crystal  case  theory  remark  result
a Si vacancy near the interface of SiO2 on Si(110)  1.0 Å into the Si from interface 1, at a site bonded to 1 O + 3 Si  HSE06  one site in one model; this method missed its lab check  29Si isotropic hyperfine interaction at the main spin-bearing atom, charge state -1 -615.4 MHz
Si on C's site near the interface of SiO2 on the polar faces of 4H-SiC  6.4 Å into the 4H-SiC from interface 1, the Si face, (0001), of 4H-SiC against SiO2, at a site bonded to 4 Si  HSE06  one site in one model; this method missed its lab check  29Si isotropic hyperfine interaction at the main spin-bearing atom, charge state +1 -3.2 MHz